Calculations on La2Ni3AgSb4 in P-4m2 with DFT (r2SCAN) yield a resistivity–mean free path product along the worst axis of 33.6 ×10⁻¹⁶ Ω m². With r2SCAN+rVV10, we obtain for BNH2F2 in Cmc2_1 a number of electrons in occupied 2p states per F atom of 5.5 and a centroid of the occupied F 2p PDOS (E_VBM = 0) of -2.66 eV.